PBEsol run on gray antimony (Sb), -1.5% biaxial strain in the (0001) plane finished: total energy per atom referenced to zero strain = 4.352 meV atom⁻¹, average in-plane stress (tensile positive) = -1.340 GPa
PET-OMAD-S (machine-learned potential) run on AlPt3Na (space group P6/mmm, #191), +2% uniaxial strain along [0001], other dimensions held finished: total energy per atom referenced to zero strain = 5.327 meV atom⁻¹, uniaxial stress (tension positive) = 4.951 GPa
EAM (force field) run on AgAu3Pd2 (space group C2/m, #12), +1% biaxial strain in the (001) plane, other dimensions held finished: total energy per atom referenced to zero strain = 3.527 meV atom⁻¹, average in-plane stress (tensile positive) = 3.400 GPa
MACE-MPA-0 (machine-learned potential) run on VHfO4 (space group P2_1/c, #14), -0.8% uniaxial strain along [010] finished: total energy per atom referenced to zero strain = 0.320 meV atom⁻¹, uniaxial stress (tension positive) = -1.104 GPa
PET-OMAD-S (machine-learned potential) run on TiSO5 (space group Pnma), -0.8% biaxial strain in the (001) plane finished: total energy per atom referenced to zero strain = 0.981 meV atom⁻¹, average in-plane stress (tensile positive) = -1.448 GPa
GFN1-xTB (tight binding) run on AlIn2P2As (space group P3m1, #156), +3% biaxial strain in the (0001) plane, other dimensions held finished: total energy per atom referenced to zero strain = 19.76 meV atom⁻¹, average in-plane stress (tensile positive) = 4.002 GPa
CHGNet 0.3.0 (machine-learned potential) run on Ba3SnTi2O9 (space group P4/mmm), +0.5% biaxial strain in the (100) plane finished: total energy per atom referenced to zero strain = 0.611 meV atom⁻¹, average in-plane stress (tensile positive) = 1.354 GPa
MACE-MPA-0 (machine-learned potential) run on ordered Ge0.5Si0.5O2 (space group Cmmm, #65), +1.2% uniaxial strain along [001] finished: total energy per atom referenced to zero strain = 1.866 meV atom⁻¹, uniaxial stress (tension positive) = 5.542 GPa
PET-OMat-S (machine-learned potential) run on T′-CuPr2O4 (space group I4/mmm, #139), +1.6% biaxial strain in the (001) plane finished: total energy per atom referenced to zero strain = 7.137 meV atom⁻¹, average in-plane stress (tensile positive) = 4.906 GPa
MACE-MPA-0 (machine-learned potential) run on TaNb2C3 (space group Immm), -3.6% biaxial strain in the (100) plane, other dimensions held finished: total energy per atom referenced to zero strain = 83.67 meV atom⁻¹, average in-plane stress (tensile positive) = -35.32 GPa
PBE run on Zn2Cd4Se3Te3 (space group Cm, #8), -3.6% uniaxial strain along [010], other dimensions held (remark: doubtful) finished: total energy per atom referenced to zero strain = 9.080 meV atom⁻¹
PET-OMat-S (machine-learned potential) run on L1₂-ordered AgPt3, +0.5% biaxial strain in the (110) plane finished: total energy per atom referenced to zero strain = 0.706 meV atom⁻¹, average in-plane stress (tensile positive) = 1.422 GPa
PBEsol run on trigonal K1.5Na0.5CrO4, -2% biaxial strain in the (10-10) plane finished: total energy per atom referenced to zero strain = 3.213 meV atom⁻¹, average in-plane stress (tensile positive) = -1.488 GPa
PET-OMat-S (machine-learned potential) run on Fe8Mo3Ti (space group P3m1, #156), -1.5% uniaxial strain along [0001] finished: total energy per atom referenced to zero strain = 1.881 meV atom⁻¹, uniaxial stress (tension positive) = -3.385 GPa
PET-OMAD-S+D3(BJ) (machine-learned potential) run on willemite-II Si3N4 (space group I-43d, #220), +3% biaxial strain in the (001) plane, other dimensions held finished: total energy per atom referenced to zero strain = 29.11 meV atom⁻¹, average in-plane stress (tensile positive) = 15.49 GPa
PBEsol run on rock-salt BaTe, +1.2% uniaxial strain along [001] finished: total energy per atom referenced to zero strain = 1.273 meV atom⁻¹, uniaxial stress (tension positive) = 0.850 GPa